Relaxed structures from a DFT study of W on Si's site at the Si core of the Frank partial of vacancy type in SiC (P63mc)

They can include metastable forms and reference structures, such as a clean host or a free molecule. Learned potentials proposed many of the starting structures, and made any amorphous part.

The defect in the perfect supercell (C384Si383W, charge -1, net moment 3 μB), relaxed in r2SCAN:
768
Lattice="15.992 -20.1532 0 15.992 20.1532 0 0 0 12.3107" pbc="T T T"
C 17.782 -15.721 0
Si 15.989 -15.125 0.003
C 10.66 -13.227 0
C 15.992 -13.227 0
C 21.324 -13.226 0
Si 14.215 -12.597 0
Si 19.546 -12.595 0
C 8.884 -10.702 0
C 14.215 -10.7 0
C 19.546 -10.7 0
Si 10.661 -10.078 0
Si 15.992 -10.078 0
Si 21.322 -10.078 0
C 10.662 -8.189 0
C 15.992 -8.188 0
C 21.322 -8.189 0
Si 7.109 -7.559 0
Si 12.439 -7.558 0
Si 17.769 -7.559 0
Si 23.099 -7.558 0
C 7.111 -5.665 0
C 12.44 -5.663 0
C 17.769 -5.663 0
C 23.098 -5.664 0
Si 5.334 -5.04 0
Si 10.663 -5.04 0
Si 15.992 -5.04 0
Si 21.322 -5.039 0
Si 26.652 -5.038 0.001
C 5.337 -3.153 0
C 10.665 -3.151 0
C 15.992 -3.151 0
C 21.32 -3.151 0
C 26.649 -3.15 0.001
Si 3.557 -2.522 0
Si 8.888 -2.52 0
Si 14.216 -2.52 0
Si 19.545 -2.52 0
Si 24.873 -2.518 0.001
C 8.891 -0.625 0
C 14.216 -0.625 0
C 19.543 -0.625 0
C 24.866 -0.625 0
Si 5.336 -0.002 -0.001
Si 10.665 -0.001 0
Si 15.992 -0.001 0
Si 21.32 -0.001 0
Si 26.646 -0.003 0.004
C 5.337 1.889 -0.001
C 10.665 1.887 0
C 15.992 1.888 0
C 21.32 1.888 0
Si 7.11 2.518 0.001
Si 12.44 2.518 0
Si 17.769 2.518 0
Si 23.099 2.518 0
Si 28.43 2.518 0.001
C 7.111 4.414 0
C 12.44 4.413 0
C 17.769 4.413 0
C 23.098 4.413 0
Si 5.332 5.037 0
Si 10.662 5.037 0
Si 15.992 5.037 0
Si 21.323 5.037 0
Si 26.655 5.035 0
C 10.662 6.925 0
C 15.992 6.926 0
C 21.322 6.926 0
Si 8.884 7.556 0
Si 14.215 7.557 0
Si 19.546 7.557 0
Si 24.877 7.556 0
C 8.884 9.451 0
C 14.215 9.451 0
C 19.546 9.451 0
Si 10.661 10.075 0
Si 15.992 10.076 0
Si 21.323 10.074 0
C 10.66 11.962 0
C 15.992 11.963 0
C 21.325 11.961 0
Si 12.436 12.594 0.001
Si 17.767 12.598 0
C 12.435 14.485 0.001
C 17.767 14.494 0
Si 15.991 15.133 0.001
C 15.991 17.046 0.001
Si 14.166 17.616 0.001
W 15.976 20.077 0.022
Si 15.105 -17.656 1.533
C 15.096 -15.734 1.548
Si 13.328 -15.117 1.541
Si 18.66 -15.112 1.539
C 13.324 -13.224 1.539
C 18.66 -13.221 1.54
Si 11.55 -12.596 1.538
Si 16.88 -12.597 1.538
C 11.549 -10.7 1.539
C 16.881 -10.7 1.538
C 22.211 -10.701 1.539
Si 7.996 -10.079 1.539
Si 13.327 -10.079 1.538
Si 18.657 -10.078 1.539
C 7.997 -8.19 1.539
C 13.327 -8.189 1.539
C 18.657 -8.189 1.539
C 23.987 -8.19 1.539
Si 9.774 -7.559 1.539
Si 15.104 -7.559 1.539
Si 20.434 -7.558 1.539
Si 25.764 -7.558 1.539
C 9.775 -5.664 1.539
C 15.104 -5.663 1.539
C 20.433 -5.663 1.539
C 25.762 -5.665 1.54
Si 7.998 -5.04 1.539
Si 13.328 -5.04 1.539
Si 18.657 -5.04 1.539
Si 23.987 -5.039 1.539
C 2.683 -3.169 1.542
C 8.001 -3.152 1.539
C 13.329 -3.151 1.539
C 18.656 -3.151 1.539
C 23.984 -3.151 1.54
Si 6.223 -2.519 1.539
Si 11.552 -2.52 1.539
Si 16.88 -2.52 1.539
Si 22.209 -2.519 1.539
Si 27.533 -2.513 1.545
C 6.229 -0.625 1.54
C 11.554 -0.625 1.539
C 16.88 -0.625 1.539
C 22.204 -0.625 1.539
Si 8.002 -0.001 1.539
Si 13.328 -0.001 1.539
Si 18.656 -0.001 1.539
Si 23.983 -0.002 1.54
C 2.672 1.889 1.538
C 8.002 1.888 1.539
C 13.329 1.887 1.539
C 18.656 1.888 1.539
C 23.984 1.888 1.539
C 29.306 1.893 1.539
Si 4.446 2.518 1.54
Si 9.775 2.518 1.539
Si 15.104 2.519 1.539
Si 20.433 2.518 1.539
Si 25.766 2.516 1.538
C 4.447 4.415 1.54
C 9.776 4.413 1.539
C 15.104 4.413 1.539
C 20.433 4.413 1.539
C 25.763 4.413 1.539
Si 7.997 5.036 1.539
Si 13.328 5.037 1.539
Si 18.657 5.037 1.539
Si 23.988 5.036 1.539
C 7.997 6.926 1.539
C 13.327 6.925 1.539
C 18.657 6.926 1.539
C 23.987 6.926 1.539
Si 6.219 7.556 1.539
Si 11.55 7.556 1.539
Si 16.881 7.557 1.539
Si 22.211 7.556 1.539
C 11.55 9.451 1.539
C 16.881 9.451 1.539
C 22.211 9.451 1.539
Si 7.995 10.075 1.539
Si 13.327 10.076 1.539
Si 18.657 10.076 1.538
C 13.326 11.963 1.54
C 18.658 11.964 1.538
Si 15.104 12.597 1.538
Si 20.437 12.592 1.539
C 15.103 14.492 1.538
C 20.441 14.483 1.539
Si 13.32 15.107 1.545
Si 18.665 15.107 1.541
C 29.305 -3.169 1.551
C 27.509 -0.622 1.559
Si 2.703 -0.003 1.56
Si 29.307 0.005 1.55
Si 16.903 17.615 1.578
C 0.988 -0.689 1.696
Si 15.985 -20.148 3.083
C 15.996 -18.26 3.084
Si 17.767 -17.636 3.076
C 17.769 -15.737 3.076
Si 15.988 -15.117 3.076
C 10.659 -13.226 3.078
C 15.993 -13.224 3.079
C 21.324 -13.227 3.078
Si 14.215 -12.597 3.077
Si 19.546 -12.595 3.078
C 8.884 -10.702 3.078
C 14.215 -10.7 3.078
C 19.546 -10.7 3.078
Si 10.662 -10.078 3.077
Si 15.992 -10.079 3.077
Si 21.322 -10.078 3.078
C 10.662 -8.189 3.078
C 15.992 -8.188 3.078
C 21.322 -8.189 3.078
Si 7.109 -7.559 3.078
Si 12.439 -7.559 3.078
Si 17.769 -7.558 3.078
Si 23.099 -7.558 3.078
C 7.111 -5.665 3.078
C 12.44 -5.663 3.078
C 17.769 -5.663 3.078
C 23.097 -5.664 3.078
Si 5.334 -5.04 3.078
Si 10.663 -5.04 3.078
Si 15.992 -5.04 3.078
Si 21.322 -5.04 3.078
Si 26.65 -5.04 3.08
C 5.34 -3.154 3.08
C 10.665 -3.151 3.078
C 15.992 -3.151 3.078
C 21.32 -3.151 3.078
C 26.645 -3.154 3.082
Si 3.563 -2.519 3.081
Si 8.888 -2.52 3.078
Si 14.216 -2.52 3.078
Si 19.544 -2.52 3.078
Si 24.871 -2.519 3.08
C 3.59 -0.627 3.095
C 8.892 -0.625 3.078
C 14.217 -0.625 3.077
C 19.542 -0.625 3.078
C 24.859 -0.625 3.084
C 30.198 -0.636 3.086
Si 5.349 0 3.086
Si 10.665 -0.001 3.078
Si 15.992 -0.001 3.077
Si 21.319 -0.001 3.078
Si 26.636 0 3.085
C 5.34 1.889 3.079
C 10.665 1.887 3.078
C 15.992 1.888 3.078
C 21.319 1.888 3.078
C 26.645 1.889 3.081
Si 7.111 2.518 3.078
Si 12.44 2.518 3.078
Si 17.769 2.519 3.078
Si 23.098 2.518 3.078
Si 28.425 2.519 3.074
C 7.111 4.414 3.079
C 12.44 4.413 3.078
C 17.769 4.413 3.078
C 23.097 4.414 3.078
C 28.425 4.416 3.08
Si 5.332 5.036 3.078
Si 10.663 5.037 3.078
Si 15.992 5.037 3.078
Si 21.323 5.037 3.078
Si 26.652 5.036 3.078
C 10.662 6.925 3.078
C 15.992 6.925 3.078
C 21.322 6.926 3.078
Si 8.884 7.556 3.078
Si 14.215 7.557 3.078
Si 19.546 7.557 3.078
Si 24.877 7.556 3.078
C 14.215 9.45 3.078
C 8.884 9.45 3.078
C 19.546 9.451 3.078
Si 10.66 10.074 3.078
Si 15.992 10.076 3.077
Si 21.323 10.075 3.078
C 10.659 11.961 3.078
C 15.991 11.963 3.078
C 21.324 11.962 3.079
Si 12.436 12.592 3.08
Si 17.769 12.595 3.079
C 12.433 14.481 3.082
C 17.769 14.486 3.079
Si 15.988 15.108 3.084
C 15.986 16.984 3.091
Si 14.211 17.629 3.08
Si 15.106 -17.633 4.614
C 15.1 -15.736 4.618
Si 13.325 -15.116 4.616
Si 18.656 -15.119 4.615
C 13.326 -13.225 4.616
C 18.658 -13.227 4.617
Si 11.55 -12.597 4.616
Si 16.881 -12.596 4.616
C 11.549 -10.701 4.616
C 16.881 -10.7 4.617
C 22.211 -10.702 4.617
Si 7.996 -10.078 4.617
Si 13.327 -10.079 4.616
Si 18.657 -10.078 4.617
C 7.997 -8.19 4.617
C 13.327 -8.189 4.617
C 18.657 -8.188 4.617
C 23.986 -8.19 4.617
Si 9.774 -7.559 4.617
Si 15.104 -7.558 4.616
Si 20.433 -7.558 4.617
Si 25.763 -7.559 4.617
C 9.776 -5.664 4.617
C 15.104 -5.663 4.617
C 20.433 -5.664 4.617
C 25.761 -5.666 4.618
Si 7.999 -5.04 4.617
Si 13.328 -5.04 4.617
Si 18.657 -5.04 4.617
Si 23.985 -5.04 4.617
C 8.002 -3.152 4.617
C 13.329 -3.151 4.617
C 18.656 -3.151 4.616
C 23.982 -3.152 4.618
C 29.313 -3.158 4.619
C 2.666 -3.15 4.617
Si 6.225 -2.519 4.618
Si 11.553 -2.52 4.617
Si 16.88 -2.52 4.617
Si 22.207 -2.519 4.617
Si 27.538 -2.52 4.617
C 0.886 -0.622 4.636
C 6.237 -0.626 4.622
C 11.555 -0.625 4.616
C 16.879 -0.625 4.616
C 22.202 -0.625 4.619
C 27.532 -0.626 4.619
Si 2.665 -0.003 4.618
Si 8.006 -0.001 4.619
Si 13.329 -0.001 4.616
Si 18.655 -0.001 4.616
Si 23.979 -0.001 4.619
Si 29.314 -0.005 4.617
C 2.669 1.887 4.615
C 8.003 1.888 4.617
C 13.329 1.887 4.617
C 18.655 1.888 4.616
C 23.981 1.888 4.618
C 29.316 1.888 4.614
Si 4.444 2.515 4.616
Si 9.776 2.518 4.617
Si 15.105 2.519 4.617
Si 20.433 2.519 4.616
Si 25.761 2.518 4.617
C 4.444 4.412 4.617
C 9.776 4.413 4.617
C 15.105 4.413 4.617
C 20.433 4.413 4.616
C 25.76 4.414 4.617
Si 7.997 5.036 4.617
Si 13.328 5.037 4.617
Si 18.657 5.037 4.617
Si 23.987 5.037 4.617
C 7.997 6.925 4.617
C 13.327 6.925 4.617
C 18.657 6.926 4.617
C 23.986 6.926 4.616
Si 6.219 7.556 4.617
Si 11.55 7.556 4.617
Si 16.881 7.557 4.616
Si 22.211 7.557 4.617
C 11.549 9.449 4.617
C 16.88 9.451 4.616
C 22.211 9.451 4.617
Si 7.995 10.074 4.617
Si 13.326 10.073 4.617
Si 18.657 10.075 4.617
C 13.325 11.959 4.618
C 18.658 11.962 4.617
Si 15.102 12.592 4.618
Si 20.434 12.595 4.617
C 15.099 14.481 4.62
C 20.435 14.489 4.617
Si 13.323 15.111 4.619
Si 18.656 15.116 4.617
Si 16.877 17.641 4.621
C 15.989 -18.263 6.153
Si 17.767 -17.638 6.152
C 17.769 -15.74 6.155
Si 15.99 -15.117 6.154
C 10.66 -13.227 6.155
C 15.993 -13.225 6.155
C 21.324 -13.228 6.155
Si 14.215 -12.597 6.155
Si 19.546 -12.598 6.155
C 8.884 -10.702 6.155
C 14.215 -10.7 6.155
C 19.546 -10.701 6.155
Si 10.662 -10.078 6.155
Si 15.992 -10.078 6.155
Si 21.322 -10.079 6.155
C 10.662 -8.189 6.155
C 15.992 -8.188 6.155
C 21.322 -8.19 6.155
Si 7.108 -7.558 6.155
Si 12.439 -7.559 6.155
Si 17.769 -7.558 6.155
Si 23.098 -7.559 6.155
C 7.11 -5.664 6.155
C 12.44 -5.663 6.155
C 17.769 -5.663 6.155
C 23.096 -5.665 6.156
Si 5.332 -5.038 6.155
Si 10.664 -5.04 6.155
Si 15.992 -5.04 6.155
Si 21.321 -5.04 6.155
Si 26.65 -5.04 6.156
C 5.335 -3.151 6.155
C 10.666 -3.152 6.155
C 15.992 -3.151 6.155
C 21.318 -3.152 6.155
C 26.647 -3.153 6.156
Si 3.555 -2.517 6.155
Si 8.89 -2.52 6.155
Si 14.216 -2.52 6.155
Si 19.543 -2.52 6.155
Si 24.872 -2.52 6.156
C 3.563 -0.625 6.154
C 8.897 -0.625 6.155
C 14.217 -0.625 6.155
C 19.54 -0.625 6.155
C 24.868 -0.625 6.156
C 30.202 -0.626 6.156
Si -0.002 0.001 6.152
Si 5.337 -0.002 6.155
Si 10.668 -0.001 6.155
Si 15.992 -0.001 6.155
Si 21.316 -0.001 6.155
Si 26.647 -0.001 6.154
C 5.336 1.887 6.155
C 10.667 1.888 6.155
C 15.992 1.888 6.155
C 21.318 1.888 6.155
C 26.648 1.888 6.155
Si 7.111 2.518 6.155
Si 12.441 2.518 6.155
Si 17.769 2.518 6.155
Si 23.096 2.519 6.155
Si 28.428 2.517 6.153
C 7.11 4.413 6.155
C 12.441 4.413 6.156
C 17.769 4.413 6.155
C 23.096 4.414 6.155
C 28.427 4.414 6.155
Si 5.33 5.035 6.155
Si 10.663 5.037 6.156
Si 15.993 5.037 6.155
Si 21.322 5.037 6.155
Si 26.652 5.036 6.155
C 10.662 6.925 6.155
C 15.992 6.925 6.155
C 21.321 6.926 6.155
Si 8.885 7.556 6.155
Si 14.215 7.556 6.155
Si 19.546 7.557 6.155
Si 24.877 7.556 6.155
C 14.215 9.449 6.155
C 8.884 9.45 6.155
C 19.546 9.451 6.155
Si 10.661 10.074 6.155
Si 15.992 10.074 6.156
Si 21.323 10.075 6.155
C 10.659 11.961 6.156
C 15.992 11.96 6.156
C 21.323 11.964 6.155
Si 12.436 12.593 6.156
Si 17.768 12.595 6.155
C 12.434 14.485 6.157
C 17.768 14.489 6.156
Si 15.989 15.113 6.156
C 15.989 16.997 6.156
Si 14.212 17.633 6.155
Si 15.103 -17.635 7.69
C 15.101 -15.737 7.692
Si 13.325 -15.117 7.693
Si 18.656 -15.118 7.694
C 13.326 -13.226 7.693
C 18.658 -13.226 7.693
Si 11.55 -12.597 7.694
Si 16.881 -12.595 7.693
C 11.55 -10.701 7.694
C 16.881 -10.699 7.693
C 22.211 -10.702 7.694
Si 7.996 -10.078 7.694
Si 13.327 -10.078 7.694
Si 18.657 -10.078 7.693
C 7.997 -8.19 7.694
C 13.327 -8.188 7.694
C 18.657 -8.188 7.694
C 23.986 -8.191 7.694
Si 9.774 -7.559 7.694
Si 15.104 -7.558 7.694
Si 20.434 -7.558 7.694
Si 25.763 -7.559 7.694
C 9.775 -5.664 7.694
C 15.104 -5.663 7.694
C 20.433 -5.664 7.695
C 25.76 -5.666 7.694
Si 7.998 -5.04 7.694
Si 13.328 -5.04 7.694
Si 18.657 -5.04 7.694
Si 23.985 -5.04 7.694
C 2.667 -3.151 7.694
C 8.002 -3.152 7.693
C 13.329 -3.151 7.694
C 18.656 -3.151 7.695
C 23.982 -3.153 7.693
C 29.313 -3.154 7.694
Si 6.225 -2.519 7.693
Si 11.553 -2.52 7.695
Si 16.88 -2.52 7.695
Si 22.207 -2.52 7.694
Si 27.538 -2.519 7.693
C 0.889 -0.626 7.669
C 6.237 -0.625 7.689
C 11.555 -0.625 7.695
C 16.879 -0.625 7.695
C 22.202 -0.625 7.692
C 27.533 -0.625 7.692
Si 2.669 -0.004 7.691
Si 8.006 -0.001 7.692
Si 13.329 -0.001 7.695
Si 18.655 -0.001 7.695
Si 23.978 -0.001 7.691
Si 29.316 -0.001 7.693
C 2.668 1.887 7.692
C 8.003 1.888 7.693
C 13.329 1.887 7.695
C 18.655 1.888 7.694
C 23.982 1.888 7.693
C 29.314 1.889 7.692
Si 4.444 2.516 7.694
Si 9.777 2.518 7.694
Si 15.105 2.518 7.695
Si 20.432 2.519 7.694
Si 25.762 2.519 7.692
C 4.444 4.413 7.694
C 9.776 4.413 7.694
C 15.105 4.413 7.695
C 20.433 4.413 7.694
C 25.761 4.415 7.693
Si 7.997 5.036 7.694
Si 13.328 5.037 7.695
Si 18.657 5.037 7.694
Si 23.986 5.037 7.694
C 7.997 6.926 7.694
C 13.327 6.925 7.695
C 18.657 6.926 7.694
C 23.986 6.926 7.694
Si 6.219 7.556 7.694
Si 11.55 7.556 7.694
Si 16.881 7.557 7.695
Si 22.211 7.557 7.694
C 11.549 9.45 7.694
C 16.881 9.451 7.695
C 22.211 9.451 7.694
Si 7.995 10.074 7.694
Si 13.326 10.073 7.694
Si 18.657 10.076 7.694
C 13.325 11.959 7.694
C 18.658 11.963 7.694
Si 15.102 12.593 7.694
Si 20.434 12.596 7.694
C 15.1 14.483 7.693
C 20.436 14.489 7.694
Si 13.323 15.112 7.694
Si 18.657 15.116 7.694
Si 16.878 17.637 7.69
C 15.992 -18.261 9.222
Si 17.768 -17.635 9.233
C 17.768 -15.736 9.234
Si 15.989 -15.112 9.23
C 10.659 -13.226 9.233
C 15.993 -13.221 9.23
C 21.324 -13.227 9.232
Si 14.215 -12.595 9.232
Si 19.546 -12.595 9.232
C 8.884 -10.702 9.233
C 14.215 -10.699 9.232
C 19.546 -10.7 9.232
Si 10.661 -10.078 9.233
Si 15.992 -10.078 9.233
Si 21.322 -10.078 9.233
C 10.662 -8.189 9.233
C 15.992 -8.188 9.233
C 21.322 -8.189 9.233
Si 7.109 -7.559 9.233
Si 12.439 -7.559 9.233
Si 17.769 -7.558 9.233
Si 23.099 -7.558 9.233
C 7.111 -5.665 9.233
C 12.44 -5.663 9.233
C 17.769 -5.663 9.233
C 23.097 -5.664 9.233
Si 5.334 -5.04 9.233
Si 10.663 -5.04 9.233
Si 15.992 -5.04 9.233
Si 21.322 -5.04 9.233
Si 26.65 -5.041 9.232
C 5.339 -3.153 9.232
C 10.665 -3.151 9.233
C 15.992 -3.151 9.233
C 21.32 -3.151 9.233
C 26.645 -3.155 9.229
Si 3.562 -2.517 9.23
Si 8.888 -2.52 9.233
Si 14.216 -2.52 9.233
Si 19.544 -2.52 9.233
Si 24.87 -2.52 9.231
C 3.591 -0.626 9.215
C 8.892 -0.625 9.233
C 14.217 -0.625 9.233
C 19.542 -0.625 9.233
C 24.859 -0.626 9.227
C 30.203 -0.627 9.23
Si 0.005 0.002 9.202
Si 5.35 -0.001 9.225
Si 10.665 -0.001 9.233
Si 15.992 -0.001 9.233
Si 21.319 -0.001 9.233
Si 26.634 0 9.224
C 5.341 1.889 9.23
C 10.665 1.887 9.233
C 15.992 1.888 9.233
C 21.319 1.888 9.233
C 26.645 1.889 9.229
Si 7.112 2.519 9.231
Si 12.44 2.518 9.233
Si 17.769 2.519 9.233
Si 23.097 2.518 9.232
Si 28.426 2.519 9.231
C 7.112 4.414 9.232
C 12.44 4.413 9.233
C 17.769 4.413 9.233
C 23.097 4.414 9.233
C 28.425 4.416 9.231
Si 5.332 5.036 9.232
Si 10.663 5.037 9.233
Si 15.992 5.037 9.233
Si 21.322 5.037 9.233
Si 26.651 5.036 9.232
C 10.662 6.925 9.233
C 15.992 6.925 9.233
C 21.322 6.926 9.233
Si 8.884 7.556 9.233
Si 14.215 7.557 9.233
Si 19.546 7.557 9.233
Si 24.876 7.556 9.233
C 8.884 9.45 9.233
C 14.215 9.45 9.233
C 19.546 9.451 9.233
Si 10.66 10.074 9.233
Si 15.992 10.076 9.234
Si 21.323 10.075 9.233
C 10.659 11.961 9.233
C 15.991 11.964 9.234
C 21.324 11.963 9.233
Si 12.436 12.592 9.232
Si 17.769 12.596 9.233
C 12.433 14.482 9.23
C 17.769 14.488 9.233
Si 15.989 15.111 9.229
C 15.986 16.989 9.223
Si 14.212 17.631 9.233
C 0.981 -0.672 10.621
Si 2.697 0.002 10.748
Si 16.901 17.63 10.738
Si 15.106 -17.619 10.76
C 15.095 -15.721 10.761
Si 13.323 -15.111 10.769
Si 18.66 -15.112 10.771
C 13.323 -13.221 10.771
C 18.66 -13.222 10.77
Si 11.549 -12.595 10.772
Si 16.88 -12.597 10.772
C 11.549 -10.7 10.772
C 16.881 -10.7 10.772
C 22.211 -10.701 10.772
Si 7.997 -10.079 10.772
Si 13.327 -10.078 10.772
Si 18.657 -10.078 10.771
C 7.997 -8.19 10.772
C 13.327 -8.189 10.772
C 18.657 -8.189 10.772
C 23.987 -8.19 10.772
Si 9.774 -7.559 10.772
Si 15.104 -7.558 10.772
Si 20.434 -7.558 10.772
Si 25.764 -7.558 10.772
C 9.775 -5.664 10.772
C 15.104 -5.663 10.772
C 20.433 -5.663 10.772
C 25.762 -5.665 10.772
Si 7.998 -5.04 10.772
Si 13.328 -5.04 10.772
Si 18.657 -5.04 10.772
Si 23.987 -5.039 10.772
C 2.68 -3.164 10.77
C 8.001 -3.152 10.772
C 13.329 -3.151 10.772
C 18.656 -3.151 10.772
C 23.984 -3.151 10.772
C 29.304 -3.169 10.76
Si 6.223 -2.52 10.772
Si 11.552 -2.52 10.772
Si 16.88 -2.52 10.772
Si 22.209 -2.519 10.772
Si 27.532 -2.519 10.767
C 6.23 -0.626 10.771
C 11.553 -0.625 10.772
C 16.879 -0.625 10.772
C 22.204 -0.625 10.771
C 27.503 -0.627 10.754
Si 8.002 -0.002 10.772
Si 13.328 -0.001 10.772
Si 18.656 -0.001 10.772
Si 23.983 -0.001 10.771
Si 29.278 -0.003 10.754
C 2.678 1.891 10.764
C 8.002 1.888 10.772
C 13.329 1.887 10.772
C 18.656 1.888 10.772
C 23.983 1.888 10.771
C 29.313 1.89 10.767
Si 4.447 2.518 10.768
Si 9.775 2.518 10.772
Si 15.104 2.519 10.772
Si 20.433 2.518 10.772
Si 25.763 2.515 10.771
C 4.448 4.415 10.771
C 9.776 4.413 10.772
C 15.104 4.413 10.772
C 20.433 4.413 10.772
C 25.762 4.413 10.771
Si 7.997 5.037 10.772
Si 13.328 5.037 10.772
Si 18.657 5.037 10.772
Si 23.988 5.036 10.772
C 7.997 6.926 10.772
C 13.327 6.925 10.772
C 18.657 6.926 10.772
C 23.987 6.926 10.772
Si 6.219 7.556 10.772
Si 11.55 7.557 10.772
Si 16.881 7.557 10.772
Si 22.211 7.556 10.772
C 11.55 9.451 10.772
C 16.881 9.451 10.772
C 22.211 9.45 10.771
Si 7.995 10.075 10.772
Si 13.327 10.076 10.772
Si 18.657 10.076 10.772
C 13.326 11.963 10.772
C 18.658 11.964 10.773
Si 15.104 12.598 10.774
Si 20.436 12.593 10.772
C 15.103 14.493 10.774
C 20.439 14.485 10.772
Si 13.32 15.107 10.767
Si 18.663 15.111 10.771
C 16.001 -18.158 12.293
Si 17.777 -17.619 12.301
C 30.014 -0.689 12.308
C 3.565 -0.627 12.309
C 26.649 1.887 12.308
C 28.429 4.416 12.309
